First-principles data

According to r²SCAN+rVV10, the reaction [C5H13O2Si]* + Ru(chd)(CO)3 → [C5H13O2Si]Ru(chd)(CO)2* + CO (Ru(chd)(CO)3 = tricarbonyl(1,3-cyclohexadiene)ruthenium) at a full inhibitor layer of trimethoxy(propyl)silane (bound by Si(nPr)(OMe)3 + H* → SiC5H13O2* + CH4O; 2.8 per nm²), less one molecule per cell, on amorphous SiO2 with 4.1 OH per nm² (1.45 nm² cell) (remark: an unconfirmed saddle; one patch of a glass that a learned potential made; the slab has a lower form) has a reacting Ru–O bond distance at the saddle point of 2.83 Å and a reacting Ru–C bond distance at the saddle point of 2.95 Å.